[r2SCANh] LiAlTiO4 (P212121, #19): calculated direct gap Eg^dir = 4.89 eV, crystal density = 3.61 g/cc, formation energy with respect to competing phases = 34 meV per atom
[HSE06] RbGaSi7Te12 (P1, #1): calculated direct gap Eg^dir = 2.48 eV, calculated band gap with SOC = 2.43 eV, crystal density = 3.24 g/cc, formation energy with respect to competing phases = 28 meV per atom